crystal	case	method	remark	mean initial-state O 1s binding-energy shift (relative to the same atoms without the defect) [eV]
amorphous InGaZnO4 (cooled at 270 K/ps)	13 O atoms (those within 4 Å of the defect) at an O vacancy (charge +2; the missing O was bonded to 1 In and 3 Zn; nearest metals Zn at 1.9 Å, Zn at 2.1 Å, In at 2.6 Å, Zn at 2.9 Å and Ga at 3.3 Å)	r²SCAN	not checked against measurements; a learned potential made the glass; includes a lasting rearrangement of the glass; without the cell's charged background, about 0.2 eV higher per unit of positive charge	-0.13